DFT results

crystal, space group, case, functional, "distance from the Ti atom to its nearest neighbour, Se (charge +3) [Å]", "distance from the Ti atom to its nearest neighbour, Se (charge +2) [Å]", "distance from the Ti atom to its nearest neighbour, Zn (charge +1) [Å]"
MgZn3Se4, "P-43m, cubic", "point defect Ti_i, ordered phase of the alloy", HSE, 2.47, 2.72, 2.70